Simulation summary

Calculations on AlB2N3 (space group P-4m2) (under an applied pressure of 3 GPa) with GGA-PBEsol yield a lowest optical phonon at the zone centre (negative if imaginary) of 187.3 cm⁻¹.
With HSE, we obtain for AlTlCu2Se3S (space group P1) a formation energy of -0.58 eV/atom.
With MS0, we obtain for IrPtAl4 (space group C2/m) a density of states within about 0.2 eV of the Fermi level of 0.245 states/eV per atom.
With PET-MAD-S 1.6 (machine-learned potential), we obtain for TiZrHf2N4 (space group P-6m2) a formation energy of -1.91 eV/atom.